Simulation summary

| Crystal | Functional | Remark | Excess energy of B on a substitutional site over the most favorable B configuration there [eV] |
|---|---|---|---|
| B diffusion along the bcc W Σ3[1-10](112) STGB | DFT-r2SCAN | this method missed its lab check | 1.55 |